DFT results

CaMoF$_{6}$ (R$\bar{3}$), (0001) facet, top layer half a layer of Ca, then 3 F by r2SCAN+U -> E − E$_{VBM}$ of occupied surface states 0.68 eV, mean tensile surface stress (τ$_{11}$ + τ$_{22}$)/2 -0.2 N/m
Ca$_{3}$Al$_{3}$NbSi$_{2}$O$_{14}$ (P321), Li on the Ca site (LiCa) by r2SCAN with HSE06 band edges -> number of unpaired electrons (q = +2) 1, number of unpaired electrons (q = +1) 0.00, number of unpaired electrons (q = 0) 1, number of unpaired electrons (q = -1) 0.00
wadsleyite (Mg2SiO4) (Imma), (120) surface, ending in 2 O (out of Mg4O8) over Si, Mg4O6 (out of Mg4O8) and Si, from the bulk band edges by r2SCAN meta-GGA -> EA 1.54 eV
monoclinic hafnium oxide (P2$_{1}$/c), vacancy-N pair (VO–NO) by r2SCAN meta-GGA (remark: the host may rearrange around N_O–v_O(+7); N_O–v_O(+7) may not be converged; N_O–v_O(+6) may not be converged) -> (+7/+6) defect level above the top of the valence band -0.49 eV